Computed values

We ran DFT (r2SCAN) on NaNi6Ge4 (P-6m2) (remark: −2.40 eV on another face) and found that its E_ads of HCOO (r2SCAN) is -2.66 eV.